{"compound": "cubic K2OsTaO6", "space_group": "Fm-3m, no. 225", "method": "r²SCAN", "ΔEf [eV/atom]": -2.19}